First-principles data

| formula | system | theory | remark | result |
|---|---|---|---|---|
| amorphous Al2O3 with 7.2 OH per nm², carrying the product of O-H* + RuCpEt(CO)2 → O-RuEt(CO)2* + CpH | reaction RuEt(CO)2* + H2 → RuH(CO)2* + C2H6, 1.11 nm² supercell | r2SCAN+rVV10 | not checked against measurements; a higher saddle may lie on the way; one patch of a glass that a learned potential made; the precursor's own reaction is doubtful; the slab has a lower form | activation energy from the adsorbed state 0.55 eV; ΔE$_{TS}$ (vs. separated reactants) 0.49 eV |
| a-HfO$_{2}$ slab with 6.7 surface OH per nm² | reaction C8H18O3P* + H2O → OctPO3H2 + OH* at a full inhibitor layer of octylphosphonic acid (bound by OctPO3H2 + OH* → PC8H17O3* + H* + H2O; 5.0 per nm²), 1.19 nm² supercell | ωB97M-V//r2SCAN+rVV10 | r2SCAN+rVV10 missed its lab check on layers' densities and losses; a higher saddle may lie on the way; an unconfirmed saddle; one patch of a glass that a learned potential made; other bonds change too; the top comes before the co-reactant splits | activation energy from the adsorbed state 1.06 eV; ΔE$_{TS}$ (vs. separated reactants) 0.79 eV |
| bare W(110) surface | reaction MoF6 → MoF5* + F* at a full inhibitor layer of butanal (bound by butanal → C4H7O* + ½ H2; 4.0 per nm²), 1.48 nm² supercell | rev-vdW-DF2//r2SCAN+rVV10 | not checked against measurements; from a constrained structure, not a true saddle; the adsorbed precursor is ionized, so this holds only at about one per cell; the top may be a constrained point on the way into the layer | activation energy from the adsorbed state 0.66 eV |
| wurtzite CoO(0001) with 5.7 bridging OH per nm² (a model of cobalt's native oxide) | reaction C6H11O* + H2O → C6H12O + OH* at a full inhibitor layer of 3-hexyne (bound by hexyne + H* → C6H11*; 2.8 per nm²), 1.40 nm² cell | HSE06-D3(BJ)//r2SCAN+rVV10 | r2SCAN+rVV10 missed its lab check on layers' densities and losses; a higher saddle may lie on the way; includes a rearrangement of the surface; the top comes before the co-reactant splits | activation energy from the adsorbed state 1.29 eV |
| bare Co(0001) surface | reaction C5H7O2* + H2 → Hacac + H* at a full inhibitor layer of acetylacetone (enol) (bound by Hacac → C5H7O2* + ½ H2; 2.7 per nm²), 1.47 nm² supercell | rev-vdW-DF2//r2SCAN+rVV10 | r2SCAN+rVV10 missed its lab check on layers' densities and losses | activation energy from the adsorbed state 1.11 eV; ΔE$_{TS}$ (vs. separated reactants) 1.03 eV; ΔE, separated reactants → separated products 0.42 eV |
| methylated amorphous SiO$_{2}$ with 2.8 Si-CH$_{3}$/nm² and 1.4 OH/nm² (model of SiOCH) | reaction O-H* + Ni(dmap)2 → O-Ni(dmap)* + Hdmap (Ni(dmap)2 = bis(1-dimethylamino-2-propoxo)nickel), 1.45 nm² supercell | ωB97M-V//r2SCAN+rVV10 | r2SCAN+rVV10 missed its lab check on barriers; a lower path may exist; a spin crossing wasn't calculated; one patch of a glass that a learned potential made; the slab may have a lower form | activation energy from the adsorbed state 0.31 eV; ΔE$_{TS}$ (vs. separated reactants) -1.06 eV |
| (0001)-oriented β-Si$_{3}$N$_{4}$ surface functionalized with chlorine at 6.0 atoms/nm² and NH at 6.0 groups/nm² | reaction Cl* + Hf(NEtMe)4 → NEtMe* + HfCl(NEtMe)3 (Hf(NEtMe)4 = tetrakis(ethylmethylamido)hafnium), 1.50 nm² supercell | optB88-vdW//r2SCAN+rVV10 | r2SCAN+rVV10 missed its lab check on barriers | activation energy from the adsorbed state 2.40 eV; ΔE$_{TS}$ (vs. separated reactants) 1.50 eV |
| NiSi(010) without adsorbates, in the Pnma convention that takes b as the shortest axis | reaction MoO2Cl2 → MoOCl2* + O*, 1.13 nm² supercell | rev-vdW-DF2//r2SCAN+rVV10 | r2SCAN+rVV10 missed its lab check on barriers; a structure isn't fully relaxed; includes a rearrangement of the surface; other bonds change too; the adsorbed molecule has a nearly broken bond; the slab has a lower form | activation energy from the adsorbed state 1.46 eV |
| Si$_{0.5}$Ge$_{0.5}$(100) with Si–Ge dimers each carrying OH on the Si and H on the Ge, the OH alternating sides along the row | reaction Ge-H* + Hf(NMe2)4 → Ge-Hf(NMe2)3* + HNMe2 (Hf(NMe2)4 = tetrakis(dimethylamido)hafnium), 1.22 nm² supercell | r2SCAN+rVV10 | this method missed its lab check on barriers; one random arrangement of the alloy | activation energy from the adsorbed state 0.62 eV; ΔE$_{TS}$ (vs. separated reactants) -0.51 eV |
| amorphous WO3 with 4.1 OH per nm² (a model of tungsten's native oxide), carrying the product of O-H* + Ru(dmbd)(CO)3 → O-Ru(CO)3(dmbd·H)* | reaction Ru(CO)3(dmbd·H)* + H2 → RuH(CO)3(dmbd·H)* + H* (with that H on an atom that held the fragment), 1.46 nm² supercell | HSE06-D3(BJ)//r2SCAN+rVV10 | not checked against measurements; an unconfirmed saddle; one patch of a glass that a learned potential made | activation energy from the adsorbed state 1.11 eV; ΔE$_{TS}$ (vs. separated reactants) 0.95 eV |
| Cu$_{2}$O(100) with a bridging-OH density of 5.6 nm⁻² (copper native-oxide model), holding the O-MoOF$_{3}$* left when MoOF$_{4}$ reacts with O-H* and releases HF | reaction MoOF3* + H2 → MoHOF2* + HF, 1.43 nm² supercell | optB88-vdW//r2SCAN+rVV10 | not checked against measurements; the precursor's own reaction is doubtful | activation energy from the adsorbed state 1.15 eV; ΔE$_{TS}$ (vs. separated reactants) 1.05 eV; reaction energy from the separated reactants to the adsorbed products 0.91 eV; ΔE, separated reactants → separated products 1.41 eV; desorption energy of the gaseous by-product 0.49 eV |
| Si(100)-(2×1), with one Cl on each dimer atom | reaction MoCl5 → MoCl4* + Cl* (opening one of the surface's Si-Si bonds), 1.18 nm² cell | r2SCAN+rVV10 | this method missed its lab check on barriers; a spin crossing wasn't calculated | activation energy from the adsorbed state 1.65 eV; ΔE$_{TS}$ (vs. separated reactants) 1.25 eV |
| amorphous Ta2O5 with 4.7 OH per nm², carrying the product of O-H* + Ru(EtCp)(NC4H4) → O-Ru(EtCp)* + pyrrole | reaction Ru(EtCp)* + H2 → RuH* + EtCpH, 1.27 nm² cell | optB88-vdW//r2SCAN+rVV10 | not checked against measurements; a lower path may exist; one patch of a glass that a learned potential made; the slab has a lower form | activation energy from the adsorbed state 1.17 eV; ΔE$_{TS}$ (vs. separated reactants) 0.87 eV |
| pristine TiN(100) | reaction C12H28NSi* → CH3* + C11H25NSi* at a full inhibitor layer of (dimethylamino)dimethyl(octyl)silane (bound by SiMe2(nOct)(NMe2) → SiC12H28N* + ½ H2; 1.1 per nm²), 1.78 nm² supercell | rev-vdW-DF2//r2SCAN+rVV10 | r2SCAN+rVV10 missed its lab check on layers' densities and losses; a higher saddle may lie on the way; the saddle may be that of another motion | activation energy 1.97 eV |
| amorphous MoO3 with 4.1 OH per nm² (a model of molybdenum's native oxide), carrying the product of O-H* + Ru(C6H6)(chd) → O-Ru(C6H6)(chd·H)* | reaction Ru(C6H6)(chd·H)* + H2 → RuH(C6H6)* + chd·H2, 1.46 nm² supercell | optB88-vdW//r2SCAN+rVV10 | not checked against measurements; a lower path may exist; one patch of a glass that a learned potential made; the precursor's own reaction is doubtful | activation energy from the adsorbed state 1.67 eV; ΔE$_{TS}$ (vs. separated reactants) 1.51 eV |
| bare Ru(0001) surface | reaction C6H18NSi2* → CH2* + C5H16NSi2* at a full inhibitor layer of hexamethyldisilazane (bound by SiMe3(NHSiMe3) → Si2C6H18N* + ½ H2; 1.9 per nm²), 1.57 nm² supercell | optB88-vdW//r2SCAN+rVV10 | r2SCAN+rVV10 missed its lab check on layers' densities and losses | activation energy 0.20 eV |